Within LDA, a two-dimensional (2D) nanosheet of C (in-plane εxx = εyy = -1.5%) (remark: doubtful) is found to have an E_vac − EF of 4.4 eV. Within PBEsol+D3(BJ), a sheet of In2Te3 is found to have an E_vac − EF of 5.2 eV.